DFT-r2SCAN gives Sc3Zr2Sb3 in P6_3/mcm, no. 193 a DOS at the Fermi level of 0.52 per eV per atom.